formula	symmetry	system	functional	wavenumber of the lowest-lying optical phonon at the Brillouin zone centre (negative if imaginary) [cm⁻¹]
cubic Pd3In	Pm-3m	-1.5% biaxial strain in the (111) plane	GGA-PBEsol	126.7
1T-palladium diselenide	-	+1.5% shear strain between [0001] and [1-100]	r²SCAN	131.3